Relaxed structures from a DFT study of Sn on Zn's site at the threading edge (a-type) dislocation in ZnO (P63mc)

They can include metastable forms and reference structures, such as a clean host or a free molecule. Learned potentials proposed many of the starting structures, and made any amorphous part.

The defect in the dipole's cell (O340SnZn339, charge -2), relaxed in r2SCAN:
680
Lattice="27.3351 0 0 1.646 28.0585 -0.0001 0 0 10.4225" pbc="T T T"
Zn 19.777 11.28 -0.001
Zn 22.879 11.269 0.001
Zn 7.676 12.081 -0.001
Zn 24.39 14.189 -0.001
Zn 6.111 14.883 0.002
Zn 9.234 14.88 0.002
Zn 19.825 17.001 0
Zn 25.795 17.294 0.012
Zn 1.474 17.518 0
Zn 4.546 17.68 0.004
Zn 7.672 17.734 0.006
Zn 10.795 17.682 0.005
Zn 21.317 19.78 0
Zn 15.515 20.34 -0.001
Zn 2.934 20.461 0.004
Zn 6.088 20.537 0.006
Zn 9.265 20.541 0.006
Zn 12.421 20.471 0.003
Zn 20.895 22.746 0.007
Zn 28.482 23.163 0.016
Zn 4.405 23.267 0.003
Zn 7.684 23.309 0.001
Zn 10.968 23.277 0
Zn 22.98 25.405 0.004
Zn 19.533 25.549 -0.001
Zn 26.463 25.666 0.007
Zn 2.585 25.888 0
Zn 25.216 22.905 0.062
O 9.131 9.216 1.936
O 6.195 9.251 1.93
O 4.574 11.977 1.947
O 10.755 11.953 1.949
O 21.317 14.083 1.949
O 22.823 16.879 1.904
O 19.832 17.028 1.948
O 21.363 19.821 1.933
O 23.988 20.124 1.924
O 18.528 20.172 1.939
O 19.645 0.121 1.987
O 16.249 0.246 1.983
O 23.004 0.154 1.988
O 26.464 0.333 1.98
O 2.583 0.529 1.981
O 12.812 0.462 1.98
O 6.007 0.677 1.985
O 9.393 0.654 1.984
O 17.974 2.891 1.977
O 21.323 2.858 1.979
O 24.695 2.914 1.978
O 14.582 3.03 1.976
O 0.797 3.076 1.975
O 4.257 3.295 1.981
O 11.144 3.254 1.98
O 7.7 3.467 1.994
O 19.671 5.614 1.973
O 22.989 5.616 1.973
O 16.349 5.691 1.971
O 26.334 5.698 1.971
O 2.403 5.879 1.968
O 12.979 5.856 1.969
O 5.874 6.198 1.982
O 9.529 6.15 1.98
O 21.328 8.417 1.967
O 18.155 8.471 1.965
O 24.507 8.466 1.966
O 15.027 8.624 1.962
O 27.647 8.621 1.961
O 11.983 8.842 1.953
O 3.351 8.869 1.95
O 19.775 11.279 1.961
O 22.877 11.272 1.963
O 16.716 11.441 1.963
O 25.951 11.417 1.962
O 1.618 11.683 1.959
O 13.706 11.668 1.958
O 7.675 12.102 1.951
O 18.287 14.249 1.959
O 24.379 14.192 1.955
O 15.296 14.503 1.96
O 27.353 14.511 1.963
O 3.018 14.747 1.959
O 12.305 14.737 1.959
O 6.103 14.896 1.962
O 9.237 14.893 1.962
O 16.873 17.338 1.957
O 25.75 17.344 1.982
O 1.449 17.537 1.963
O 13.864 17.544 1.963
O 4.533 17.685 1.967
O 7.668 17.738 1.969
O 10.797 17.689 1.967
O 15.514 20.347 1.962
O 27.103 20.303 1.956
O 2.9 20.448 1.969
O 6.074 20.53 1.972
O 9.259 20.536 1.971
O 12.418 20.471 1.968
O 20.994 22.7 2.011
O 25.094 22.923 1.986
O 17.59 22.973 1.982
O 28.416 23.113 1.988
O 4.383 23.242 1.977
O 14.263 23.156 1.975
O 7.676 23.293 1.977
O 10.966 23.263 1.976
O 22.965 25.411 2.003
O 19.547 25.511 1.993
O 16.101 25.745 1.982
O 26.464 25.661 1.989
O 2.576 25.849 1.983
O 12.702 25.931 1.98
O 5.976 25.984 1.981
O 9.339 26.011 1.981
Zn 19.641 2.006 2.597
Zn 23.019 2.039 2.599
Zn 16.245 2.132 2.596
Zn 26.452 2.212 2.596
Zn 12.812 2.348 2.595
Zn 2.575 2.413 2.596
Zn 9.377 2.548 2.596
Zn 6.015 2.569 2.598
Zn 21.33 4.73 2.599
Zn 17.992 4.764 2.597
Zn 24.68 4.788 2.597
Zn 0.741 4.947 2.594
Zn 14.627 4.903 2.593
Zn 11.2 5.126 2.595
Zn 4.196 5.166 2.596
Zn 7.698 5.368 2.599
Zn 16.543 7.545 2.601
Zn 19.725 7.475 2.604
Zn 22.932 7.477 2.604
Zn 26.125 7.552 2.601
Zn 1.922 7.694 2.596
Zn 13.425 7.679 2.597
Zn 4.93 7.896 2.592
Zn 10.405 7.866 2.594
Zn 18.193 10.321 2.605
Zn 21.324 10.269 2.606
Zn 24.461 10.317 2.606
Zn 15.128 10.474 2.601
Zn 27.546 10.469 2.602
Zn 3.212 10.713 2.591
Zn 12.119 10.688 2.592
Zn 9.172 11.04 2.605
Zn 6.159 11.07 2.603
Zn 19.751 13.119 2.603
Zn 22.882 13.115 2.602
Zn 16.7 13.289 2.601
Zn 25.974 13.261 2.601
Zn 1.612 13.536 2.598
Zn 13.711 13.52 2.596
Zn 4.609 13.812 2.605
Zn 10.72 13.79 2.605
Zn 7.669 13.932 2.612
Zn 21.29 15.907 2.598
Zn 24.43 16.023 2.604
Zn 18.243 16.09 2.599
Zn 15.288 16.358 2.597
Zn 27.353 16.368 2.603
Zn 3.041 16.593 2.605
Zn 12.281 16.584 2.605
Zn 6.116 16.74 2.612
Zn 9.218 16.737 2.612
Zn 22.809 18.661 2.566
Zn 19.821 18.861 2.583
Zn 16.954 19.196 2.596
Zn 25.625 19.221 2.606
Zn 1.376 19.394 2.599
Zn 13.926 19.399 2.602
Zn 4.509 19.54 2.606
Zn 10.821 19.544 2.607
Zn 7.669 19.594 2.609
Zn 22.398 21.407 2.619
Zn 19.196 21.94 2.57
Zn 15.879 22.184 2.586
Zn 26.757 22.162 2.561
Zn 2.759 22.311 2.596
Zn 12.59 22.328 2.596
Zn 6.041 22.395 2.603
Zn 9.314 22.4 2.602
Zn 21.235 24.591 2.596
Zn 24.765 24.707 2.584
Zn 17.765 24.841 2.595
Zn 14.356 25.028 2.595
Zn 28.226 24.979 2.594
Zn 4.306 25.115 2.598
Zn 11.001 25.136 2.599
Zn 7.663 25.165 2.601
Zn 22.977 27.314 2.602
Zn 19.563 27.405 2.598
Zn 26.422 27.532 2.595
Zn 16.124 27.628 2.596
Zn 2.547 27.728 2.597
Zn 12.704 27.815 2.596
Zn 5.975 27.867 2.598
Zn 9.341 27.892 2.6
Zn 7.652 8.343 2.758
O 4.914 7.898 4.546
O 6.176 11.031 4.549
O 22.86 18.661 4.504
O 19.852 18.852 4.532
O 19.641 2.024 4.587
O 16.246 2.149 4.584
O 23.019 2.061 4.587
O 26.451 2.24 4.583
O 2.574 2.433 4.585
O 12.814 2.363 4.584
O 9.382 2.546 4.59
O 6.01 2.568 4.59
O 21.33 4.746 4.58
O 17.995 4.78 4.578
O 24.677 4.808 4.578
O 14.631 4.92 4.576
O 0.737 4.969 4.575
O 11.2 5.141 4.582
O 4.198 5.184 4.583
O 7.702 5.329 4.599
O 19.726 7.484 4.571
O 22.93 7.487 4.571
O 16.547 7.55 4.567
O 26.12 7.561 4.566
O 1.915 7.701 4.557
O 13.43 7.683 4.559
O 10.413 7.867 4.55
O 7.643 8.055 4.601
O 18.189 10.319 4.568
O 21.322 10.27 4.57
O 24.463 10.318 4.569
O 15.124 10.469 4.566
O 27.55 10.466 4.565
O 3.216 10.717 4.557
O 12.113 10.687 4.558
O 9.152 10.994 4.553
O 19.744 13.114 4.563
O 22.885 13.109 4.564
O 16.692 13.281 4.566
O 25.985 13.253 4.564
O 1.62 13.531 4.566
O 13.699 13.511 4.565
O 4.623 13.794 4.562
O 10.704 13.77 4.563
O 7.668 13.911 4.564
O 21.292 15.897 4.551
O 24.439 16.013 4.559
O 18.246 16.083 4.559
O 15.284 16.346 4.567
O 27.352 16.366 4.572
O 3.049 16.581 4.57
O 12.272 16.57 4.57
O 6.12 16.727 4.572
O 9.213 16.723 4.573
O 16.972 19.183 4.565
O 25.622 19.23 4.578
O 1.38 19.381 4.571
O 13.932 19.386 4.573
O 4.51 19.53 4.575
O 10.822 19.533 4.577
O 7.669 19.585 4.578
O 22.48 21.435 4.594
O 19.215 21.936 4.579
O 26.806 22.144 4.564
O 15.884 22.177 4.581
O 2.761 22.305 4.58
O 12.591 22.323 4.581
O 6.038 22.392 4.583
O 9.313 22.397 4.582
O 21.234 24.591 4.609
O 17.771 24.845 4.592
O 24.768 24.775 4.595
O 14.36 25.033 4.585
O 28.227 24.997 4.591
O 4.303 25.123 4.587
O 11.002 25.139 4.585
O 7.662 25.17 4.586
O 22.976 27.329 4.603
O 19.563 27.419 4.595
O 16.126 27.642 4.587
O 26.421 27.569 4.588
O 2.545 27.75 4.587
O 12.707 27.823 4.586
O 5.971 27.876 4.587
O 9.34 27.898 4.588
Zn 5.927 6.239 5.145
Zn 21.396 19.801 5.15
Zn 19.643 0.142 5.208
Zn 23 0.178 5.206
Zn 16.246 0.267 5.202
Zn 26.467 0.366 5.207
Zn 12.81 0.483 5.201
Zn 2.586 0.555 5.203
Zn 6.007 0.688 5.203
Zn 9.393 0.664 5.202
Zn 17.971 2.906 5.2
Zn 21.322 2.874 5.204
Zn 24.696 2.933 5.199
Zn 14.577 3.048 5.195
Zn 0.802 3.1 5.196
Zn 4.264 3.319 5.193
Zn 11.139 3.272 5.192
Zn 7.7 3.449 5.196
Zn 19.669 5.618 5.199
Zn 22.991 5.621 5.198
Zn 16.341 5.692 5.19
Zn 26.343 5.703 5.188
Zn 2.426 5.886 5.169
Zn 12.961 5.858 5.173
Zn 9.489 6.173 5.151
Zn 21.327 8.41 5.207
Zn 18.152 8.461 5.205
Zn 24.508 8.457 5.204
Zn 15.027 8.609 5.199
Zn 27.646 8.607 5.2
Zn 11.988 8.83 5.195
Zn 3.343 8.861 5.193
Zn 6.204 9.212 5.2
Zn 9.111 9.168 5.205
Zn 19.77 11.267 5.213
Zn 22.879 11.26 5.212
Zn 16.708 11.428 5.206
Zn 25.958 11.403 5.209
Zn 1.622 11.672 5.199
Zn 13.7 11.654 5.201
Zn 10.741 11.928 5.201
Zn 4.586 11.956 5.201
Zn 7.675 12.082 5.21
Zn 21.314 14.066 5.214
Zn 18.276 14.239 5.206
Zn 24.389 14.175 5.211
Zn 15.283 14.49 5.202
Zn 27.362 14.504 5.201
Zn 3.032 14.733 5.208
Zn 12.292 14.72 5.207
Zn 6.108 14.885 5.213
Zn 9.232 14.881 5.213
Zn 22.827 16.884 5.217
Zn 19.833 17.023 5.197
Zn 16.867 17.329 5.201
Zn 25.751 17.346 5.181
Zn 1.459 17.53 5.213
Zn 13.857 17.533 5.21
Zn 4.538 17.68 5.216
Zn 7.668 17.735 5.217
Zn 10.793 17.683 5.216
Zn 18.549 20.162 5.208
Zn 15.523 20.341 5.21
Zn 27.122 20.315 5.22
Zn 2.902 20.45 5.214
Zn 6.074 20.534 5.216
Zn 9.261 20.539 5.216
Zn 12.423 20.47 5.214
Zn 21.013 22.708 5.185
Zn 17.607 22.976 5.199
Zn 28.426 23.135 5.206
Zn 14.272 23.166 5.206
Zn 4.379 23.257 5.213
Zn 7.675 23.304 5.212
Zn 10.97 23.274 5.21
Zn 22.967 25.429 5.222
Zn 19.548 25.532 5.21
Zn 26.47 25.714 5.22
Zn 16.105 25.764 5.206
Zn 2.574 25.876 5.21
Zn 12.704 25.947 5.205
Zn 5.974 26.002 5.208
Zn 9.34 26.026 5.207
Zn 24.001 20.116 5.251
Zn 25.297 23.075 5.322
O 9.131 9.216 7.147
O 6.195 9.251 7.141
O 19.83 17.023 7.149
O 21.369 19.792 7.088
O 19.647 0.119 7.2
O 23.005 0.148 7.199
O 16.248 0.246 7.193
O 26.458 0.326 7.194
O 2.581 0.527 7.192
O 12.812 0.463 7.191
O 6.006 0.676 7.196
O 9.392 0.654 7.195
O 17.975 2.89 7.19
O 21.325 2.856 7.191
O 24.695 2.912 7.189
O 14.582 3.03 7.187
O 0.795 3.073 7.188
O 4.255 3.294 7.192
O 11.144 3.254 7.191
O 7.7 3.467 7.205
O 19.672 5.614 7.185
O 22.989 5.615 7.184
O 16.349 5.691 7.183
O 26.334 5.697 7.182
O 2.402 5.878 7.179
O 12.98 5.856 7.181
O 5.874 6.197 7.193
O 9.529 6.15 7.192
O 21.329 8.417 7.179
O 18.155 8.471 7.178
O 24.507 8.466 7.177
O 15.028 8.623 7.173
O 27.646 8.62 7.173
O 11.983 8.842 7.164
O 3.351 8.868 7.161
O 19.776 11.28 7.175
O 22.877 11.272 7.174
O 16.716 11.44 7.174
O 25.95 11.416 7.174
O 1.617 11.682 7.168
O 13.706 11.668 7.17
O 4.574 11.977 7.158
O 10.755 11.954 7.16
O 7.675 12.102 7.162
O 21.319 14.084 7.167
O 18.288 14.248 7.168
O 24.379 14.192 7.167
O 15.296 14.504 7.171
O 27.352 14.512 7.171
O 3.019 14.747 7.17
O 12.305 14.737 7.17
O 6.103 14.896 7.173
O 9.237 14.893 7.173
O 22.829 16.9 7.167
O 16.872 17.339 7.169
O 25.756 17.342 7.155
O 1.453 17.537 7.175
O 13.864 17.544 7.174
O 4.533 17.686 7.178
O 7.668 17.738 7.18
O 10.797 17.689 7.178
O 18.529 20.177 7.166
O 24.01 20.171 7.208
O 15.514 20.346 7.172
O 27.118 20.307 7.176
O 2.904 20.452 7.177
O 6.075 20.53 7.181
O 9.259 20.536 7.182
O 12.418 20.47 7.178
O 20.973 22.711 7.177
O 25.082 22.898 7.173
O 17.588 22.975 7.18
O 28.4 23.108 7.173
O 4.376 23.241 7.186
O 14.263 23.157 7.184
O 7.673 23.292 7.187
O 10.965 23.263 7.186
O 22.966 25.399 7.224
O 19.545 25.512 7.205
O 26.451 25.643 7.202
O 16.1 25.746 7.192
O 2.571 25.845 7.192
O 12.701 25.931 7.19
O 5.974 25.983 7.192
O 9.338 26.011 7.191
Zn 22.362 21.407 7.735
Zn 19.642 2.005 7.81
Zn 23.02 2.034 7.81
Zn 16.245 2.132 7.807
Zn 26.45 2.207 7.809
Zn 12.812 2.348 7.805
Zn 2.575 2.41 7.807
Zn 9.377 2.548 7.807
Zn 6.014 2.569 7.808
Zn 21.33 4.728 7.811
Zn 17.993 4.764 7.809
Zn 24.68 4.786 7.808
Zn 0.74 4.945 7.805
Zn 14.627 4.903 7.805
Zn 11.2 5.126 7.806
Zn 4.195 5.165 7.807
Zn 7.698 5.368 7.809
Zn 16.543 7.545 7.813
Zn 19.726 7.475 7.816
Zn 22.932 7.476 7.815
Zn 26.125 7.551 7.813
Zn 1.922 7.693 7.807
Zn 13.425 7.679 7.808
Zn 4.93 7.896 7.802
Zn 10.405 7.866 7.805
Zn 18.193 10.321 7.818
Zn 21.325 10.268 7.818
Zn 24.461 10.317 7.817
Zn 15.128 10.474 7.812
Zn 27.547 10.469 7.812
Zn 3.212 10.713 7.801
Zn 12.119 10.688 7.803
Zn 9.172 11.04 7.816
Zn 6.159 11.07 7.815
Zn 19.749 13.119 7.816
Zn 22.884 13.114 7.816
Zn 16.701 13.289 7.81
Zn 25.976 13.26 7.812
Zn 1.611 13.536 7.806
Zn 13.71 13.52 7.807
Zn 4.609 13.811 7.817
Zn 10.72 13.79 7.816
Zn 7.669 13.932 7.824
Zn 21.282 15.908 7.811
Zn 24.451 16.023 7.804
Zn 18.243 16.09 7.805
Zn 15.287 16.358 7.809
Zn 27.351 16.372 7.807
Zn 3.043 16.592 7.818
Zn 12.28 16.584 7.816
Zn 6.116 16.741 7.823
Zn 9.217 16.737 7.823
Zn 22.827 18.694 7.785
Zn 19.833 18.86 7.775
Zn 16.953 19.196 7.807
Zn 25.646 19.205 7.788
Zn 1.389 19.393 7.811
Zn 13.926 19.4 7.813
Zn 4.511 19.543 7.817
Zn 10.821 19.544 7.818
Zn 7.669 19.594 7.819
Zn 19.193 21.953 7.784
Zn 15.881 22.185 7.791
Zn 26.755 22.154 7.808
Zn 2.744 22.315 7.804
Zn 12.589 22.329 7.805
Zn 6.035 22.395 7.81
Zn 9.312 22.4 7.811
Zn 21.226 24.583 7.811
Zn 24.757 24.686 7.827
Zn 17.763 24.839 7.804
Zn 14.356 25.028 7.805
Zn 28.225 24.968 7.806
Zn 4.304 25.113 7.808
Zn 11.001 25.135 7.809
Zn 7.662 25.165 7.811
Zn 22.978 27.308 7.815
Zn 19.562 27.405 7.808
Zn 26.419 27.518 7.814
Zn 16.123 27.629 7.806
Zn 2.545 27.724 7.808
Zn 12.704 27.815 7.806
Zn 5.973 27.866 7.808
Zn 9.34 27.892 7.81
Zn 7.652 8.344 7.97
O 19.834 18.819 9.73
O 22.135 21.414 9.712
O 19.644 2.02 9.8
O 23.02 2.052 9.799
O 16.246 2.154 9.795
O 26.447 2.232 9.795
O 2.573 2.436 9.796
O 12.813 2.367 9.795
O 9.382 2.549 9.801
O 6.01 2.571 9.801
O 21.331 4.744 9.791
O 17.997 4.779 9.79
O 24.676 4.805 9.789
O 14.632 4.922 9.788
O 0.735 4.966 9.787
O 11.2 5.142 9.793
O 4.197 5.184 9.794
O 7.701 5.329 9.81
O 19.728 7.485 9.783
O 22.929 7.487 9.783
O 16.55 7.552 9.778
O 26.118 7.561 9.777
O 1.914 7.699 9.768
O 13.431 7.683 9.77
O 4.915 7.896 9.756
O 10.414 7.867 9.761
O 7.644 8.054 9.813
O 18.196 10.326 9.781
O 21.325 10.274 9.781
O 24.461 10.32 9.78
O 15.125 10.468 9.777
O 27.549 10.465 9.776
O 3.219 10.711 9.767
O 12.114 10.687 9.77
O 6.178 11.028 9.76
O 9.153 10.994 9.764
O 19.761 13.132 9.777
O 22.887 13.119 9.777
O 16.693 13.277 9.775
O 25.981 13.255 9.776
O 1.631 13.518 9.774
O 13.699 13.51 9.776
O 4.629 13.79 9.773
O 10.705 13.769 9.775
O 7.671 13.909 9.775
O 21.331 15.948 9.764
O 24.45 16.026 9.761
O 18.244 16.073 9.767
O 15.283 16.343 9.778
O 27.383 16.336 9.777
O 3.065 16.572 9.781
O 12.273 16.568 9.781
O 6.127 16.724 9.783
O 9.216 16.722 9.784
O 22.965 18.824 9.773
O 25.732 19.135 9.779
O 16.957 19.175 9.776
O 1.437 19.365 9.781
O 13.926 19.383 9.784
O 4.533 19.527 9.786
O 10.823 19.531 9.787
O 7.677 19.583 9.788
O 19.129 21.952 9.792
O 15.857 22.177 9.788
O 26.943 22.159 9.777
O 2.803 22.311 9.788
O 12.583 22.323 9.791
O 6.054 22.393 9.791
O 9.316 22.397 9.792
O 21.214 24.605 9.825
O 24.783 24.707 9.826
O 17.758 24.856 9.802
O 14.355 25.037 9.796
O 28.246 25.011 9.799
O 4.312 25.131 9.797
O 11.001 25.141 9.795
O 7.665 25.173 9.796
O 22.982 27.312 9.814
O 19.561 27.43 9.804
O 26.419 27.541 9.804
O 16.123 27.649 9.797
O 2.548 27.758 9.797
O 12.706 27.826 9.797
O 5.973 27.881 9.798
O 9.34 27.901 9.798
Sn 24.133 20.511 10.3
Zn 19.65 0.135 10.417
Zn 23.005 0.167 10.418
Zn 16.244 0.274 10.414
Zn 26.46 0.353 10.414
Zn 12.808 0.488 10.412
Zn 2.587 0.559 10.415
Zn 6.008 0.691 10.415
Zn 9.393 0.667 10.413
Zn 17.974 2.905 10.411
Zn 21.325 2.871 10.414
Zn 24.695 2.93 10.41
Zn 0.798 3.096 10.406
Zn 14.578 3.05 10.406
Zn 4.264 3.32 10.404
Zn 11.138 3.274 10.404
Zn 7.7 3.451 10.408
Zn 19.67 5.619 10.41
Zn 22.991 5.621 10.409
Zn 16.343 5.693 10.401
Zn 26.341 5.702 10.399
Zn 2.424 5.883 10.38
Zn 12.961 5.859 10.384
Zn 5.927 6.237 10.356
Zn 9.489 6.174 10.362
Zn 21.328 8.414 10.418
Zn 18.155 8.466 10.415
Zn 24.506 8.459 10.415
Zn 15.028 8.608 10.411
Zn 27.645 8.605 10.41
Zn 11.989 8.83 10.406
Zn 3.344 8.857 10.405
Zn 6.205 9.21 10.411
Zn 9.113 9.169 10.416
Zn 16.709 11.425 10.419
Zn 25.957 11.403 10.419
Zn 1.625 11.662 10.412
Zn 13.702 11.652 10.412
Zn 10.742 11.927 10.413
Zn 4.587 11.952 10.412
Zn 21.329 14.103 10.42
Zn 18.275 14.231 10.421
Zn 15.284 14.487 10.413
Zn 27.375 14.482 10.415
Zn 3.036 14.726 10.419
Zn 12.293 14.719 10.418
Zn 22.87 16.963 10.39
Zn 16.867 17.323 10.411
Zn 13.858 17.531 10.421
Zn 18.531 20.159 10.399
Zn 27.197 20.319 10.414
Zn 17.556 22.993 10.42
Zn 14.257 23.171 10.419
Zn 16.095 25.774 10.418
Zn 5.98 26.009 10.42
Zn 9.341 26.03 10.419
Zn 12.701 25.951 10.417
